Simulation summary

Formula & Space group & System & Method & Pd–Se nearest-neighbour bond length for charge -2 [Å] & Magnitude of the Pd displacement from its lattice site for defect charge -2 [Å] \\
\hline
ordered Mg$_{0.5}$Zn$_{0.5}$Se & P$\bar{4}$m2, #115 & Pd substituting for Zn, alloy with ordered site occupancies & HSE06 & 2.43 & 1.05 \\